First-principles data

a free-standing (100) film of 6 cation layers cut from antipolar orthorhombic (Pbca) Hf0.5Zr0.5O2, indexed on a 10.0 × 5.2 × 5.1 Å cell, Hf and Zr in alternate planes, with 1 HF taken up on each face per 27 Å² cell by r2SCAN+rVV10 (remark: not checked against measurements) => average cation–F bond length for surface F coordinated to 1 cation 1.96 angstrom, average net Bader charge of F with 1 cation neighbor at the surface -0.73 e, average metal–oxygen bond distance for surface O bonded to 2 cations 1.97 angstrom, average Bader charge of surface O_2c -1.21 e, average metal–oxygen bond distance for surface O bonded to 4 cations 2.20 angstrom, average Bader charge of surface O_4c -1.36 e